Computed values

InGaZrBr6 (space group P-31c, No. 163)
functional: r2SCAN + SOC
VB spin splitting: 0.00 meV
linear-in-k valence-band spin-splitting parameter: 0.00 eV Å
spin-orbit-induced spin splitting in the conduction band: 0.00 meV
linear spin-splitting coefficient of the conduction band: 0.00 eV Å

YTa3N6 (space group P21/m)
functional: HSE06
theoretical bandgap energy: 1.3 eV